| Compound | Space group | Case | Method | Result |
|---|---|---|---|---|
| CuMnSb | I-4m2, no. 119 | V_Mn⁰ defect, simulation box of 24 atoms | r²SCAN | density of states within about 0.4 eV of the Fermi level 0.254 states/eV per atom; spin polarisation near the Fermi level 6.45 %; net spin moment of the cell 4.303 μB; largest spin moment on one atom 4.106 μB |
| C14 HfCr2 | - | V_Hf⁰ defect, simulation box of 36 atoms | GGA-PBEsol | density of states within about 0.4 eV of the Fermi level 1.054 states/eV per atom |
| Sc2InN3 | P21/m | - | GGA-PBEsol | mean distance from In to its 6 nearest neighbours 2.315 Å |
| TaMoCN (11-20) surface | P-6m2, no. 187 | 5.8 Å thin film | r²SCAN | density of states within about 0.2 eV of the Fermi level 0.461 states/eV per atom |